According to r2SCAN, Cl_i defect in amorphous In-Ga-Zn oxide, cation ratio In:Ga:Zn = 1:1:4 (charge -1, as a chloride ion, with Cl bonded to Zn at 2.32 Å, Zn at 2.67 Å) (remark: a learned potential made the glass) has an ω_max of the defect (harmonic, host fixed) of 244 cm^-1 and an AIM charge q(Cl) of that atom of -0.69 e. According to r2SCAN, fluorine substituting for oxygen in amorphous indium gallium zinc oxide (In:Ga:Zn = 2:3:1) (charge -1, as a fluoride ion, with two electrons trapped near it, with F bonded to Ga at 2.05 Å, In at 2.27 Å, In at 2.35 Å) (remark: a learned potential made the glass) has an ω_max of the defect (harmonic, host fixed) of 331 cm^-1 and an AIM charge q(F) of that atom of -0.81 e. At the r2SCAN level, one F atom replacing one O atom in amorphous In-Ga oxide (In:Ga atomic ratio 3:1) (q = +1, μ_3-fluoride, Ga–F = 1.89 Å, In–F = 2.23 and 2.49 Å) (remark: a learned potential made the glass) shows an ω_max of the defect (harmonic, host fixed) of 428 cm^-1 and an AIM charge q(F) of that atom of -0.79 e. According to r2SCAN, a-In-Ga-O (In:Ga = 1:2) containing an Cl_i defect (charge -1, as a chloride ion, with Cl bonded to Ga at 2.45 Å, In at 2.84 Å, In at 2.99 Å) (remark: a learned potential made the glass) has an ω_max of the defect (harmonic, host fixed) of 244 cm^-1 and an AIM charge q(Cl) of that atom of -0.69 e. At the r2SCAN level, one extra H2O molecule (intact or dissociated into two OH groups) in low-density a-InGaZnO4 (5.53 g/cm³) (charge 0, as two hydroxyls, with O bonded to Zn at 1.96 Å, Zn at 2.00 Å, Zn at 2.02 Å, and O bonded to Zn at 2.00 Å, In at 2.11 Å) (remark: a learned potential made the glass) shows an ω_max of the defect (harmonic, host fixed) of 3759 cm^-1 and an average net Bader charge on that O of -1.26 e.